DFT results

With BEEF-vdW, we obtain for monoclinic TiSiP2 in Pm a DOS within ~0.2 eV of EF of 0.066 states/eV per atom. With LDA, we obtain for tetragonal Co4Al3Ge in P4/mmm a DOS within ~0.2 eV of EF of 0.680 states/eV per atom, a DOS spin polarization near EF of 11.45 % and a max. atomic spin moment ms of 0.382 Bohr magnetons. Calculations on orthorhombic Hf2Sn in Cmmm with WC yield a DOS within ~0.2 eV of EF of 0.680 states/eV per atom. With optB88-vdW, we obtain for rhombohedral ordered Sn0.25Ge0.75 in R3m (-0.5% biaxial strain in the (0001) plane) a DOS within ~0.2 eV of EF of 0.084 states/eV per atom, an E(ε) − E(0) of 0.496 meV per atom and an average in-plane normal stress (+ tensile, − compressive) of -0.618 GPa. With HSE06, we obtain for tetragonal NbIrNiZn in I-4m2 a DOS within ~0.2 eV of EF of 0.104 states/eV per atom. Calculations on rhombohedral W2NiAl3 in R-3m with r²SCAN yield a DOS within ~0.2 eV of EF of 0.396 states/eV per atom. With LDA, we obtain for Al4ZnGa in P4/mmm (on the lattice of Mg4ZnGa) a DOS within ~0.2 eV of EF of 0.462 states/eV per atom. Calculations on orthorhombic ordered Hf0.25Ti0.75N in Pmmm with LDA yield a DOS within ~0.2 eV of EF of 0.367 states/eV per atom. Calculations on orthorhombic Si2Se in Cmcm (at 2 GPa) with LDA yield a DOS within ~0.2 eV of EF of 0.045 states/eV per atom. With PBEsol, we obtain for tetragonal CaRu2GeP in I4mm a DOS within ~0.2 eV of EF of 0.513 states/eV per atom, a Voigt–Reuss–Hill shear modulus of 73.54 GPa, an isotropic Young's modulus in the Voigt–Reuss–Hill (VRH) scheme of 185.3 GPa, a C11 of 248.5 GPa, a C12 of 99.80 GPa and a C13 of 79.90 GPa. With TM, we obtain for fcc Ir in Fm-3m a DOS within ~0.2 eV of EF of 0.899 states/eV per atom and a ⟨vF⟩ of 7.979 10⁵ m/s. With v2-sregTM, we obtain for Ag2CdPbS2Se2 in Fmm2 (+3.6% shear strain between [100] and [010]) a DOS within ~0.2 eV of EF of 0.110 states/eV per atom. Calculations on hexagonal LaNiAs in P6_3/mmc with LDA yield a DOS within ~0.2 eV of EF of 0.412 states/eV per atom. With LDA, we obtain for hexagonal Ti4InGeC2 in P-6m2 a DOS within ~0.2 eV of EF of 0.411 states/eV per atom. Calculations on orthorhombic ScPdCu in Cmcm with HSE06 yield a DOS within ~0.2 eV of EF of 0.534 states/eV per atom. With PBEsol, we obtain for rhombohedral Sc5C in R-3m a DOS within ~0.2 eV of EF of 1.371 states/eV per atom, a Voigt–Reuss–Hill shear modulus of 32.02 GPa, an isotropic Young's modulus in the Voigt–Reuss–Hill (VRH) scheme of 82.69 GPa, a C11 of 135.4 GPa, a C12 of 49.90 GPa and a C13 of 26.50 GPa.